First-principles data

Crystal; System; Method; Remark; Si 2p core-level shift (CLS) referenced to the same atom in the defect-free cell [eV]; Si 2p ΔBE, initial-state part (with defect minus without, same atom) [eV]; Screening part of the defect-induced Si 2p core-level shift (same atom, with vs. without the defect) [eV]
SiO2 on 4H-SiC(1-100); "Si atom (bonded to 3 C at 1.99 to 2.00 Å; 0.0 Å from the defect's centre; at the interface) at a Si dangling bond (backed by three C) (charge -1; at the interface) in a stack"; PBEsol ΔSCF on HSE06 geometries; "atoms' shifts narrowly missed their lab check; one small model of the interface; the frozen core made Si's shifts 12% too large in test molecules"; -1.88; -1.52; -0.36
Si(001) with an overlayer of Si2N2O; "Si atom (bonded to 1 O at 1.60 Å, 2 N at 1.72 to 1.76 Å and 1 Si at 2.59 Å; 1.4 Å from the defect's centre; 1.6 Å into the amorphous Si2N2O from the interface) at an O vacancy (charge 0; 2.8 Å into the amorphous Si2N2O from the interface) in a stack"; PBEsol ΔSCF on HSE06 geometries; "atoms' shifts narrowly missed their lab check; one small model of the interface; the frozen core made Si's shifts 12% too large in test molecules"; -0.45; 0.05; -0.50